DFT results

the reaction SiH2Cl2* → SiHCl2* + H* on Si-terminated Mo3Si(110) precovered with 3.0 CO per nm², 1.35 nm² cell; r2SCAN+rVV10//rev-vdW-DF2 (remark: the same calculation in rev-vdW-DF2 missed its lab check on clean surfaces' barriers; the top lies below the separated reactants or products); reverse activation barrier from the separately adsorbed products: -0.05 eV; energy of the transition state relative to the gas-phase reactant: -1.42 eV; energy of the transition state less that on the clean surface, both relative to the gas: 0.06 eV
reaction SiHCl3* → SiHCl2* + Cl* on Si-terminated tetragonal MoSi2(112) precovered with 3.6 (Cp) per nm², 1.65 nm² cell; RPBE//rev-vdW-DF2 (remark: the layer rearranges into a higher form than its reference, and a lower one may exist; the barrier may be too high, as the path starts above the reactants' lowest state; the search may have missed a lower arrangement of the layer; DFT didn't follow the whole path); reverse activation barrier from the separately adsorbed products: 2.01 eV
CH3CH2I(ads) → C2H5(ads) + I(ads) on Mo(110) at a F precoverage of 10.7 nm⁻², 1.12 nm² cell; rev-vdW-DF2 (remark: this method missed its lab check on clean surfaces' barriers; the layer rearranges into a higher form than its reference, and a lower one may exist; the layer has a lower arrangement that the search missed; further bonds break past the saddle); reverse activation barrier from the separately adsorbed products: 1.85 eV
the reaction SiH3Cl* → SiH3* + Cl* on Ru/Si-terminated CsCl-type RuSi(110) precovered with 14.4 Si per nm², 0.97 nm² cell; rev-vdW-DF2 (remark: this method missed its lab check on clean surfaces' barriers; the surface itself rearranges); reverse activation barrier from the separately adsorbed products: 1.41 eV
cleavage of Si2H6* into SiH3SiH2* + H* on a NiSi2(111) slab terminated by Si and pre-covered by 5.2 CH2CHCH2 per nm², 1.15 nm² cell; r2SCAN+rVV10//rev-vdW-DF2 (remark: the same calculation in rev-vdW-DF2 missed its lab check on clean surfaces' barriers; the surface itself rearranges; the layer rearranges into a higher form than its reference, and a lower one may exist; the layer has a lower arrangement that the search missed; counts from the reactant's rearranged layer; the search may have missed a lower arrangement of the layer); reverse activation barrier from the separately adsorbed products: 1.90 eV
H elimination from adsorbed Si2H6 to adsorbed SiH3SiH2 on Si-terminated PtSi(011) (lattice axes b < a < c) carrying 6.3 Cl/nm², 1.58 nm² cell; rev-vdW-DF2 (remark: this method missed its lab check on clean surfaces' barriers; the surface itself rearranges); reverse activation barrier from the separately adsorbed products: 0.34 eV
Si3H8* scission to SiH3SiH2SiH2* + H* over Ni-terminated δ-phase Ni2Si (100) (lattice axes b < a < c) carrying 2.9 preadsorbed CH2CHCH2 per nm², 1.05 nm² cell; r2SCAN+rVV10//rev-vdW-DF2 (remark: the same calculation in rev-vdW-DF2 missed its lab check on clean surfaces' barriers; the layer rearranges into a higher form than its reference, and a lower one may exist; an adsorbate has partly split); reverse activation barrier from the separately adsorbed products: 0.56 eV
reaction Si2H6* → 2 SiH3* on Rh(111) precovered with 2.5 Me-amd per nm², 1.57 nm² cell, Me-amd: N,N'-dimethylacetamidinate; r2SCAN+rVV10//rev-vdW-DF2 (remark: the same calculation in rev-vdW-DF2 missed its lab check on clean surfaces' barriers; a bond is so stretched that an adsorbate may be little more than its pieces; the path may rise further; only an estimate, as no saddle converged; the slab's lower magnetic state isn't used; further bonds break past the saddle); reverse activation barrier from the separately adsorbed products: 5.27 eV
dissociation of adsorbed SiH2I2 into adsorbed SiH2I and adsorbed I on the Si-terminated (10-12) surface of TaSi2 precovered with 6.5 I per nm², 1.53 nm² cell; rev-vdW-DF2 (remark: this method missed its lab check on clean surfaces' barriers; the surface itself rearranges; the layer rearranges into a higher form than its reference, and a lower one may exist; the barrier may be far too high, as the path may not begin at the reactant's lowest pose; the search may have missed a lower arrangement of the layer); reverse activation barrier from the separately adsorbed products: 0.95 eV
the reaction CH3OH* → CH3* + OH* on Ru(0001) precovered with 2.5 acac per nm², 1.59 nm² cell, acac: acetylacetonate; RPBE//rev-vdW-DF2 (remark: the barrier may be too high, as the path starts above the reactants' lowest state; the barrier may be too low, as DFT didn't follow the whole path); reverse activation barrier from the separately adsorbed products: 1.90 eV; energy of the transition state relative to the gas-phase reactant: 1.58 eV
the reaction Al(CH3)3* → Al(CH3)2* + CH3* on Al-terminated RuAl(100) precovered with 2.5 (EtCp) per nm², 1.61 nm² cell; optB88-vdW//rev-vdW-DF2 (remark: the same calculation in rev-vdW-DF2 missed its lab check on clean surfaces' barriers; the layer rearranges into a higher form than its reference, and a lower one may exist; an adsorbed state may be short-lived; the barrier may be far too high, as the path may not begin at the reactant's lowest pose; the saddle has no imaginary mode on a rigid slab; the search may have missed a lower arrangement of the layer); reverse activation barrier from the separately adsorbed products: 0.34 eV
Si3H8* → SiH3SiH2* + SiH3* on iPr-amd-precovered (1.3 nm⁻²) Ni/Si-terminated NiSi(111), 1.54 nm² cell, iPr-amd: N,N'-diisopropylacetamidinate; r2SCAN+rVV10//rev-vdW-DF2 (remark: the same calculation in rev-vdW-DF2 missed its lab check on clean surfaces' barriers; the layer rearranges into a higher form than its reference, and a lower one may exist); reverse activation barrier from the separately adsorbed products: 1.99 eV; energy of the transition state relative to the gas-phase reactant: -0.32 eV